DFT results

DFT (PBEsol) predicts that the Li-Pd-In compound Li$_2$PdIn [F-43m, cubic] (remark: not checked against measurements) has a ρλ at constant λ of 8.91 ×10⁻¹⁶ Ω m².
PBEsol (partly with r2SCAN force constants) + T-matrix and Boltzmann transport gives tin-site molybdenum (Mo$_\text{Sn}$) in rutile tin(IV) oxide (defect charge +2, conc. 1E20 cm-3, w/o free-carrier scattering, directional avg.) (remark: the same calculation in r2SCAN missed its lab check on dopants that give free carriers; the change in the bonds probably reaches beyond the atoms calculated) a lattice thermal conductivity at room temperature with defect scattering from the mass difference only of 37.7 W/mK.
rev-vdW-DF2 on r2SCAN+rVV10 geometries gives one manganese atom on a suspended hexagonal BN single layer with a four-atom nanopore centred on a missing B site, its three neighbours also missing (remark: the same calculation in r2SCAN+rVV10 missed its lab check) a maximum binding energy over all sites, relative to the free atom (positive = bound) of 1.66 eV and an energy relative to an adatom on the pristine sheet at its deepest site of -1.50 eV.
LDA on PBEsol geometries gives a random distribution of interstitial hydrogen in moly disilicide [I4/mmm, tetragonal] (defect-to-lattice-site ratio 3.2:100) a density of states at the Fermi level of 0.13 states/(eV atom).
DFT (PBEsol) gives an a-Al$_2$O$_3$ film with TaN(001) top and bottom electrodes and 4.8 × 10¹⁴ extra O atoms/cm² (interface index 2) (remark: one small model of the interface; the same calculation in HSE06 failed its lab check on electron barriers) an energy separation of the Fermi level above the oxide valence band maximum of 2.32 eV.
DFT (r2SCAN) predicts that wurtzite GaN with Zn on 16.7% of the cation sites and Nb on 8.33% of the cation sites (stress-free, one quasi-random Ga36Zn8Nb4N48 cell) (remark: not checked against measurements) has a static dielectric tensor component ε$_{11}$ = ε$_{22}$ at constant strain (3 ∥ c) of 11.00 and a κ$_{33}$ (static, fixed strain) of 12.45.
HISS predicts that interstitial H in a non-crystalline In-Ga-Zn mixed oxide (In:Ga:Zn = 1:1:2 by moles of metal) (average over sites) (remark: a learned potential made the glass; not checked against measurements; leaves out levels buried in the valence band, so may be too shallow; some of its traps are shallow in r2SCAN, and may ionise in a larger cell) has a filled Kohn-Sham defect level relative to the conduction band minimum (charge -1, as a hydroxyl beside two trapped electrons) of -1.24 eV.
ωB97M-V/C-PCM//B3LYP-D4 with no outer waters and a literature proton hydration energy gives the aqueous half-reaction [Mn(NH3)2(H2O)4]³⁺ + e⁻ ⇌ [Mn(NH3)2(H2O)4]²⁺ (remark: the same calculation in ωB97M-V/SMD missed its lab check) a standard reduction potential vs. SHE of 2.41 V.
ωB97X-D3(BJ) predicts that gaseous PtO3 (name: platinum trioxide) has a centre-to-ligand Pt–O distance of 1.720 Å and an angle between two Pt–O bonds of 120 °.
a collision-limit estimate on ωB97M(2)//PBE0-D3(BJ) predicts that the gas-phase reaction InCpMe2 → InCpMe + Me (remark: not checked against measurements) has an upper-limit estimate of log10(k$_∞$ / s⁻¹) at T = 200 °C of -8.9, an upper-limit estimate of log10(k$_∞$ / s⁻¹) at T = 300 °C of -4.0 and an upper-limit estimate of log10(k$_∞$ / s⁻¹) at T = 400 °C of -0.6.
B2GP-PLYP-D3(BJ)//ωB97X-D3(BJ) gives gaseous Co(SiCl3)(CO)3 (name: tricarbonyl(trichlorosilyl)cobalt) (remark: not checked against measurements; spin-contaminated) an E(neutral) − E(anion) with both at the neutral equilibrium geometry of 0.57 eV.
r2SCAN+rVV10//rev-vdW-DF2 predicts that EtCp adsorbed on Ni/Si-terminated NiSi(010) (axes b < a < c) (remark: the same calculation in rev-vdW-DF2 missed its lab check) has a reaction energy of formation from gaseous CH$_4$ and gaseous H$_2$ of 5.74 eV.